HSE06-D3(BJ) on r2SCAN+rVV10 geometries predicts that a 5-layer-thick MoS2 nanosheet stacked as AbA BcB CaC AbA BcB (sites lettered from the bottom, anions in capitals) (remark: not checked against measurements) has an electrostatic potential offset between vacuum plateaus (top minus bottom) of -204.6 mV and a 2D electric polarization along the upward surface normal of -1.812 pC/m.
B3LYP-D4/C-PCM predicts that the second intermediate in the aqueous cleavage of the Si-N bond of Si(CH3)(NH2)2-NHSiH3 (a cluster model of SiCN) by water (3 further explicit waters, in pure water, associative path; at this point: adduct) has a silicon–nitrogen separation along the bond to the leaving group of 2.068 Å, a Si–O bond distance (new bond) of 1.659 Å and an angle between the newly formed bond and the leaving-group bond of 88 °.
transition-state theory on ωB97M-V//r2SCAN+rVV10 predicts that the reaction Ru(dmbd)(CO)2* + H2 → Ru(dmbd)(CO)(H2)* + CO on β-Si3N4(0001) with 6.0 OH and 6.0 NH per nm², carrying the product of Ru(dmbd)(CO)3 → Ru(dmbd)(CO)2* + CO (1.50 nm² cell, gas at 10 Pa) (remark: not checked against measurements; the adsorbed and transition states count from slightly different forms of the surface; the reference surface relaxed to a lower form; the slab has a lower form) has a log k (base 10, k in s⁻¹) for the surface reaction from the adsorbed state at 250 °C of -2.9.
r2SCAN predicts that an In atom (bonded to 5 O; 3.74 Å from the defect) at an O vacancy holding one H (charge -1; as H on metal; the missing O was bonded to 4 In; nearest metals In at 1.9 Å, In at 2.0 Å, In at 2.3 Å, In at 2.3 Å and Ga at 3.5 Å) in a-In–Ga–Zn–O with cation ratio In:Ga:Zn = 3:1:2 (remark: not checked against measurements; a learned potential made the glass; metals trap two of the electrons, and in HSE06 such forms are almost never as stable as charge +1; without the cell's charged background, about 0.2 eV higher per unit of positive charge; with the core hole its sign may differ) has an initial-state ΔBE(In 1s) vs. the In mean in the defect-free film of 0.14 eV and a ΔE_B(In 1s, initial state) with respect to the same site in the defect-free cell of -0.10 eV.
RPBE//rev-vdW-DF2 gives Al(CH3)2Cl adsorbate on RuAl(100), Al-terminated (remark: the same calculation in rev-vdW-DF2 missed its lab check) a ΔE_ads (negative for stable adsorption) of -0.88 eV and a formation energy ΔE_f with respect to solid aluminum and gaseous CH4, HCl and H2 of -0.63 eV.
transition-state theory on rev-vdW-DF2//r2SCAN+rVV10 gives aniline adsorbed on a-TiO2 with an OH site density of 4.1 sites/nm² (1.46 nm² cell) (remark: not checked against measurements; one patch of a glass that a learned potential made) an Arrhenius E_a for molecular desorption at 250 °C of 0.99 eV, a log10[k_des,mol (s⁻¹)] at 150 °C of 6.1, a log10[k_des,mol (s⁻¹)] at 250 °C of 8.4, a log10[k_des,mol (s⁻¹)] at 350 °C of 9.9 and a log10[k_des,mol (s⁻¹)] at 450 °C of 11.0.
HSE06 predicts that the complex formed by a silicon vacancy and a carbon substitutional on silicon in zincblende SiGe (an ordered alloy, charge -1, spin 1/2, about Cs symmetry, nucleus: Si with 4 Ge at 2.39 to 2.45 Å, 2.42 Å from the atom with the most spin, mean of 2 alike) (remark: the ground state is unsure; may be spin-contaminated; the isotropic part lacks core polarization) has a ²⁹Si HFC A_xx (principal value of smallest magnitude) of -17.7 MHz, a ²⁹Si A-tensor principal component of second-largest magnitude of -19.7 MHz and a ²⁹Si A-tensor eigenvalue of greatest magnitude of -32.9 MHz.
r2SCAN-D4//ωB97X-D3(BJ) predicts that the gas-phase dissociative ionization e⁻ + GaMe2(NSi2H6) → GaMe(NSi2H6) + CH3⁺ + 2 e⁻ (remark: not checked against measurements) has a thermochemical threshold E_th(0 K) of 13.14 eV.
B2GP-PLYP-D3(BJ)//ωB97X-D3(BJ) predicts that the gas-phase ion-pair formation e⁻ + RhH(OAc)2 → Rh(OAc)2⁺ + H⁻ + e⁻ (remark: not checked against measurements; a ground state's spin is unsure) has a thermochemical threshold E_th(0 K) of 10.58 eV.
a collision-limit estimate on ωB97M(2)//PBE0-D3(BJ) predicts that the gas-phase reaction InCl2(OSiH3) → InCl2 + OSiH3 (remark: not checked against measurements) has a log10 of an upper bound on the high-pressure rate constant in s⁻¹ at 200 °C of -21.9, a log10 of an upper bound on the high-pressure rate constant in s⁻¹ at 300 °C of -14.8 and a log10 of an upper bound on the high-pressure rate constant in s⁻¹ at 400 °C of -9.9.
r2SCAN+rVV10//rev-vdW-DF2 gives the reaction Mo((CH3)3CN)2(N(CH3)2)* → Mo((CH3)3CN)(N(CH3)2)* + (CH3)3CN* on Mo(110) (remark: this method puts whole depositions too far uphill) a Δ_rE for separately adsorbed species of -1.12 eV.
r2SCAN+rVV10 gives the Mo/o-Hf0.5Zr0.5O2/Mo stack in short circuit ((001)-oriented Pca2_1 film, (110)-oriented metal) (8 cation planes thick, ordered alloy, bcc Mo strained to fit the film, abrupt single-domain model, polarization counted from cubic fluorite, polarized from bottom to top, with one O vacancy in the outermost layer at the bottom interface, one per 79 Å², neutral cell) (remark: not checked against measurements) a distance from the removed atom's site to the nearest zirconium after ionic relaxation of 2.28 Å, a distance from the removed atom's site to the nearest oxygen after ionic relaxation of 2.46 Å, a distance from the removed atom's site to the nearest molybdenum after ionic relaxation of 1.94 Å and a distance from the removed atom's site to the nearest hafnium after ionic relaxation of 2.19 Å.